Simulation summary

reidite-type hafnium silicate | PBEsol+U | theoretical direct band gap 4.927 eV
ZrIrSb [F-43m] | DFT-PBEsol | V/N 21 Å³ per atom
In₂Ga₂P₃As [R3m, #160] | DFT-PBEsol | lowest zone-center optical phonon frequency (negative if imaginary) 38.01 cm⁻¹
Nb6WAl [Pm-3] | r2SCAN+D3(BJ)+SOC | heat of formation -0.1 eV/atom
CoPt2Cu3 [Cmcm] | SOGGA | net magnetization 0.3 μB/atom
KAsF₄ [C2, #5], +0.75% biaxial strain in the (001) plane | DFT-HSE06 | theoretical band-gap energy 6.3 eV
Hg₃Zn₃SeS₃Te₂ [Cm, #8] | DFT-PBEsol | polycrystalline shear wave velocity 1.716 km s⁻¹ | Debye temperature from elastic constants 194.8 K
GaAlO₃ [P2₁/m, #11] | MACE-MPA-0 (machine-learned potential) | lowest zone-center optical phonon frequency (negative if imaginary) 104.7 cm⁻¹